Computed values

H-phase Ti2AlN, Co substitutional on Ti, 1 out of 16
functional: DFT-HSE06
N(E) within ~0.4 eV of E_F: 0.283 states/eV per atom
DOS spin polarization near E_F: 2.06 %
net μ_spin per cell: 2.362 μ_B
largest atomic spin magnetic moment: 1.949 μ_B